Calculated properties

According to r2SCAN+rVV10, a surface Ge atom (bonded to 3 Ge, and to Ga of the adsorbate; 0.2 Å below the adsorbate-free surface's top heavy atom) beside intact adsorbed GaMe3 on Ge(100)-p(2×2) (clean, buckled dimers) (θ = 0.78 nm⁻²) (remark: at best metastable, as a reacted form is lower) has a shortest bond length Ge-Ge of 2.49 Å, a longest bond length Ge-Ge of 2.50 Å and a bond length Ge-Ga (to the adsorbate) of 2.67 Å.